DFT results

Q: What does EAM (force field) give for the (1 0 0) surface of TaMo<sub>3</sub> in C2/m (7.9 Å slab) (remark: doubtful)?
A: The surface energy is 2.52 J/m2.

Q: What does rev-vdW-DF2 give for the (001) surface of Ni8Sn2Sb in Immm (16.4 Å film) (remark: doubtful: it includes the strain energy of another functional's geometry)?
A: The surface energy is 2.00 J/m2.

Task: estimate the GGA-PBEsol result for the (1 0 1) surface of IrCoGe<sub>4</sub> in P4/mmm (10.0 Å slab) (remark: doubtful: the cells may differ in a second way, such as a distortion that only some of them made, so their differences needn't come from the stated change).
Answer: surface energy 1.00 J/m2

Task: estimate the rev-vdW-DF2 result for the (1 0 0) surface of PdSn<sub>4</sub> in P4/nbm (12.9 Å slab) (remark: doubtful: it includes the strain energy of another functional's geometry).
Answer: surface energy 0.79 J/m2

Q: What does GGA-PBEsol give for the (3 1 1) surface of dilithium oxide in Fm-3m (5.5 Å slab)?
A: The surface energy is 1.46 J/m2.

Task: estimate the r²SCAN result for the (1 1 0) surface of CrFeSb<sub>4</sub> in P2/m (5.5 Å slab).
Answer: surface energy 0.62 J/m2

Task: estimate the BLYP+D3(BJ) result for the (100) surface of Mg3Hg2Se5 in I-4m2 (8.5 Å film) (remark: doubtful: it includes the strain energy of another functional's geometry).
Answer: surface energy 0.65 J/m2

Task: estimate the HISS result for the (1 0 0) surface of LiCl<sub>2</sub> in P-1 (10.5 Å slab) (remark: doubtful: it includes the strain energy of another functional's geometry).
Answer: surface energy 0.11 J/m2

Q: What does HSE give for the (1 0 0) surface of Ge<sub>2</sub>C in I-4m2 (7.0 Å slab) (remark: doubtful: it includes the strain energy of another functional's geometry)?
A: The surface energy is 1.36 J/m2.

Q: What does PET-OMat-S (machine-learned potential) give for the (110) surface of ScInMnSe3 in Cmcm (11.1 Å film) (remark: not the ground state)?
A: The surface energy is 0.36 J/m2.

Q: What does HSE give for the (0 1 0) surface of Tl<sub>2</sub>Cu<sub>2</sub>ZrS<sub>4</sub> in C2/m (5.6 Å slab)?
A: The surface energy is 0.37 J/m2.

Q: What does r2SCAN+SOC give for the (1 1 0) surface of Sc<sub>4</sub>Zr in I4/m (5.1 Å slab) (remark: doubtful: it includes the strain energy of another functional's geometry)?
A: The surface energy is 1.39 J/m2.